First-principles data

crystal	space group	case	functional	remark	work function [eV]	expt.
(010)-oriented VTa2C3 surface	Immm	film thickness 6.5 Å	PBEsol	-	3.74	-
germanium telluride	-	Sb_Ge center in a sheet, 25% Sb substitution	PBE	-	3.66	-
W	-	(111) film, about 7 Å thick, with Ag for the outermost W	PBEsol	-	4.31	-
(11-20)-oriented theta-tantalum nitride surface	-	film thickness 4.4 Å	r2SCAN	-	4.30	TaN (phase not stated): work function 4.3 eV (film, approximate, gate metal)
(100)-oriented Pt2GeSi surface	Pmn21	film thickness 7.3 Å	PBEsol	-	4.88	-
(010)-oriented CuCoSi2 surface	Pmn21	film thickness 5.2 Å	PBEsol	-	4.85	-
(10-10)-oriented 2H-gold surface	-	film thickness 10.1 Å	PBE	-	5.24	Au (Fm-3m): work function 5.1 eV (approximate)
K2PbPCl	Cmmm	(100) surface, 6.5 Å film	SCAN	-	2.55	-
(110)-oriented Zr2HfCN2 surface	I4mm	film thickness 4.6 Å	LDA	-	2.61	-
(110)-oriented NiCoFe2 surface	P4/mmm	film thickness 6.1 Å	PBEsol	-	4.95	-
FeTa2O6	P42/mnm	(100) surface, 4.8 Å film	AM05	-	4.62	-
(010)-oriented GaPtCa surface	Pnma	film thickness 8.8 Å	r2SCAN+SOC	-	3.56	-
(110)-oriented fluorite-type CuAl2 surface	-	film thickness 6.1 Å	rev-vdW-DF2	-	4.64	-
(11-20)-oriented silver chromium disulfide surface	R3m	film thickness 3.5 Å	PBEsol	-	4.81	-
(010)-oriented Al2Mo surface	Cmmm	film thickness 12.1 Å	PBE	-	4.29	-
SnTiSe4	P2/m	sheet, layer number N = 1	r2SCAN	-	5.82	-
(001)-oriented Ta3Ge5Si surface	C2	film thickness 20.3 Å	r2SCAN	-	4.51	-
(11-20)-oriented TiZrGe2 surface	P-6m2	film thickness 7.9 Å	PBE	-	4.13	-
(010)-oriented MoW2Nb surface	Cmm2	film thickness 6.7 Å	PBEsol	-	4.77	-
HgPbTe2	P3m1	sheet, 3L	LDA	doubtful	5.10	-
MoWO6	Amm2	sheet, layer number N = 1	optB88-vdW	doubtful: the cell isn't fully relaxed	8.32	-
Mn3Ir	-	(0001) film, about 8 Å thick, with Mg for the outermost Mn	LDA	-	4.32	-
(100)-oriented PdCo3 surface	Imm2	film thickness 5.1 Å	PBEsol	-	4.54	-
(001)-oriented Cu2Ti surface	Cmcm	film thickness 10.9 Å	WC	-	4.53	-
(0001)-oriented TaGeSi surface	P3212	film thickness 11.1 Å	PBEsol	-	4.32	-
IrCoSi2	P21	(001) surface, 13.9 Å film	HSEsol	doubtful: the step to a band edge, which was taken from another method's bands, may not hold here	4.52	-
(010)-oriented Al2Y2GeSi surface	Amm2	film thickness 6.0 Å	PBEsol	-	3.53	-
Ta3CN2	Amm2	(010) surface, 9.2 Å film	WC	-	4.26	-
Ga2IrLi	-	(110) film, thickness ≈ 8 Å, Mg substituted for the outermost Li	RPBE	-	3.73	-
(010)-oriented NiZrSi2 surface	Pmn21	film thickness 17.2 Å	PW91	-	3.32	-
(010)-oriented FeB-type titanium monosilicide surface	Pnma	film thickness 3.6 Å	PBEsol	-	4.33	-
3R-MoSSe	R3m	sheet, 4L	rVV10	doubtful	3.85	-